When the reaction Al-O + HBr → Al-Br + H-O of one molecule with one Al-O bond in Al2SiO5 in the amorphous state (at one 1.92 Å bond picked for a low transition state and for a low product, with the attacked Al bonded to 5 O, and the leaving O to 3 Al at angles of 124° and 127° to the bond, before the molecule comes) is calculated with r2SCAN+rVV10 (remark: a learned potential made the glass), the Bader charge of the attacked Al is 2.51 e and the Bader charge of the leaving O is -1.66 e.

We ran r2SCAN+rVV10 on the reaction Al-O + H2S → Al-SH + H-O of one molecule with one Al-O bond in LaAlO3 in the amorphous state (no molecule present, typical Al–O site, d = 1.76 Å, attacked Al coordinated by 4 O, leaving O by 2 Al and 1 La making 120° and 134° with the bond) (remark: a learned potential made the glass) and found that its Bader charge of the attacked Al is 2.46 e and its Bader charge of the leaving O is -1.63 e.